Computed values

amorphous Al_1Sn_2Zn_4O_x | HSE (remark: a learned potential made the glass; not checked against measurements) | Al contribution to the VBM 0 % | Sn contribution to the VBM 1 % | Zn contribution to the VBM 14 % | O contribution to the VBM 85 %